DFT results

We ran DFT-HSE06 on a Ga dangling bond (backed by three N) after Br addition, near the interface of SiO₂ on the polar faces of GaN (SiO₂/GaN interface 1, gallium-polar (0001) orientation of the GaN, 0.7 Å into the GaN) (remark: one site in one model; the passivant doesn't stay bonded at the defect; the defect moves or rebonds away from this site) and found that its net magnetic moment (spin only) in charge state 0 is 0.00 μ_B, its d(Br–Ga), shortest bond of the Br atom, q = 0 is 2.402 Å and its partial charge of the bromine atom from intrinsic atomic orbitals, charge state 0 is -0.02 e.
When [Zn(CH₂N₅)₂(OH)(H₂O)]- (solvent: water) (distorted tetrahedral, singlet, ligand bound by 2 ring N; ligand, in any protonation state: 5-aminotetrazolate) is calculated with ωB97M-V/SMD//B3LYP-D4 with no outer waters, the Zn partial atomic charge (IAO) is 1.52 e, the mean intrinsic atomic orbital charge per 5-aminotetrazolate ligand is -0.86 e, the net IAO charge on the coordinated water molecule is 0.02 e, the IAO charge on the hydroxide ligand is -0.81 e and the charge of the most positive hydrogen atom in the intrinsic atomic orbital basis is 0.431 e.
When the band of the Al-O stretch of O bonded to Al and Mo (the higher in wavenumber of 2 such; one mode per cell) at the reacting site after the step MoO2Cl2 → MoO2Cl* + Cl* on clean (111) surface of aluminum (in-plane cell area of 1.1 nm²) is calculated with r2SCAN+rVV10 (remark: the product may have lower forms), the mean length of the bonds involved in the stretch is 1.785 Å and the Cartesian spring constant between the bonded atoms along the internuclear axis is 13.1 eV/Å².
We ran DFT-r2SCAN on IrSi [Pnma] (structure type MnP, lattice parameters b < a < c, [010] tensile test under uniaxial stress conditions) and found that its transverse strain ε_[100] under an applied tensile strain of 1% is -0.2 %, its transverse strain ε_[100] under an applied tensile strain of 2.5% is -0.5 %, its transverse strain ε_[100] under an applied tensile strain of 5% is -1.1 %, its transverse strain ε_[100] under an applied tensile strain of 7.5% is -1.6 %, its transverse strain ε_[100] under an applied tensile strain of 10% is -2.1 % and its transverse strain ε_[100] under an applied tensile strain of 12.5% is -2.5 %.
We ran r2SCAN with a full core hole on an O atom (neighbours Zn at 1.93 Å (which has 4 O), In at 2.03 Å (4 O), Zn at 2.05 Å (5 O), Zn at 2.08 Å (4 O); 2.42 Å from the defect) at an O vacancy (charge +2; the missing O was bonded to 2 In and 2 Zn; nearest metals In at 2.4 Å, In at 2.7 Å, Zn at 2.7 Å, Zn at 2.7 Å and Zn at 2.7 Å) in amorphous ternary oxide containing indium and zinc in a mole ratio of 1 to 1 (remark: such values missed their lab check; a learned potential made the glass) and found that its shift in the O K-edge absorption threshold with respect to the same atom without the defect is -0.38 eV and its O K-edge XAS centroid shift vs. the same atom in the defect-free structure is -0.32 eV.
We ran DFT-r2SCAN on P interstitial migration in AlRh [Pm3̄m] (remark: not checked against measurements; the small cell strains the interstitial, raising its energy; the small cell strains the saddle, raising its energy) and found that its classical energy barrier to three-dimensional migration (no ZPE) is 0.59 eV and its ZPE-corrected migration barrier for 3D diffusion is 0.57 eV.
We ran r2SCAN with semicore states on a Ga atom (bonded to 4 O at 1.84 to 1.87 Å) in amorphous ternary oxide containing indium and gallium in a mole ratio of 1 to 5 (defect-free, melt-quenched sample 7) (remark: such values missed their lab check; a learned potential made the glass) and found that its ⁷¹Ga quadrupolar coupling constant C_Q is -12.0 MHz.
We ran r2SCAN molecular dynamics on the recoil ejection of InF from the surface of fluorinated bixbyite In2O3(111), with 10.1 F per nm² (In at z_top − 1.32 Å (z_top = highest atom), InF kicked as one unit along the outward normal with its shared ligands, bonded to the surface via 2 In-O, 3 In-F and 1 F-In, A = 1.78 nm², T = 0 K, 11.77 eV recoil, single trajectory) and found that its potential energy gain after 120.39 fs is 6.53 eV, its potential energy gain after 155.01 fs is 6.97 eV and its potential energy gain after 189.98 fs is 8.44 eV.
We ran r2SCAN+rVV10//rev-vdW-DF2 on the reaction SiCl4* → SiCl3* + Cl* on Si-terminated NiSi2(111) precovered with 1.7 PF3 per nm² (1.15 nm² cell) (remark: the same calculation in rev-vdW-DF2 missed its lab check on clean surfaces' barriers; any barrier to entering the layer is left out; only an estimate, as no saddle converged) and found that its saddle-point energy with respect to the gaseous reactant is 0.17 eV.
When a pair made of a S-on-O substitution and a S-on-O substitution in monoclinic HfO₂ [P2₁/c] (charge +2, on the O site with 3 Hf at 2.04 to 2.14 Å, atom: S with 1 S at 2.07 Å and 5 Hf at 2.42 to 3.32 Å, part of the defect) is calculated with r2SCAN ΔSCF (remark: such values missed their lab check, which had only other elements), the S 2p core-level binding energy shift relative to substitutional S on the O site in charge state 0 is 2.46 eV, the initial-state component of the S 2p XPS chemical shift, referenced to sulfur substituting for oxygen in the 0 charge state is 2.61 eV and the core-hole screening contribution to the S 2p binding-energy shift with respect to substitutional S_O with charge 0 is -0.15 eV.
When the reaction CoCp(CO)2* → Co(cyclo[CCHCHCHCH])(CO)2* + H* on Co/Si-terminated CoSi(100) precovered with 20.5 Co per nm² (1.56 nm² cell) is calculated with optB88-vdW//rev-vdW-DF2 (remark: the same calculation in rev-vdW-DF2 missed its lab check on clean surfaces' barriers; a pose with a barely broken bond is lower; an adsorbate's ring lies on the surface, and has nearly left its metal; an adsorbed state may be short-lived; it may split as it lands), the forward activation barrier from the adsorbed reactant is 0.63 eV.
When an O atom (neighbours Zn at 1.88 Å (which has 4 O), Ga at 1.88 Å (4 O), Ga at 1.90 Å (5 O); 2.03 Å from the defect) at an O vacancy (charge +2; the missing O was bonded to 1 In, 2 Ga and 1 Zn; nearest metals Ga at 1.9 Å, Zn at 2.2 Å, In at 2.3 Å, Ga at 2.4 Å and Ga at 3.5 Å) in amorphous mixed oxide of indium, gallium and zinc in the atomic proportions 1:4:1 is calculated with r2SCAN ΔSCF (remark: not checked against measurements; a learned potential made the glass; includes a lasting rearrangement of the glass; without the cell's charged background, about 0.2 eV higher per unit of positive charge), the oxygen 1s core-level binding energy minus its mean value in the film without defects is 0.22 eV.